Formula  System  Functional  Remark  Result
InGaZnO4 (amorphous)  O atom (neighbours Ga at 1.92 Å (which has 4 O), Zn at 1.98 Å (5 O), In at 2.23 Å (5 O), In at 2.35 Å (5 O); 2.49 Å from the defect) at interstitial H (charge -1; as H on metal; nearest metals In at 1.9 Å, Ga at 2.0 Å, Zn at 2.6 Å, Ga at 3.1 Å and Zn at 3.4 Å)  LAK ΔSCF on r²SCAN geometries  not checked against measurements; a learned potential made the glass; usually not the lowest form at this charge; without the cell's charged background, about 0.2 eV higher per unit of positive charge  oxygen 1s core-level binding energy minus its mean value in the film without defects -0.46 eV
clean α-Al2O3(0001) slab  O atom (bonded to C and Si; one of 3 alike) of intact adsorbed Si(OEt)4, adsorbed at an areal density of 0.73/nm²  PBEsol ΔSCF on r²SCAN+rVV10 geometries  not checked against measurements  shift in oxygen 1s binding energy from that of oxygen bonded to carbon and silicon in tetraethoxysilane vapour 0.42 eV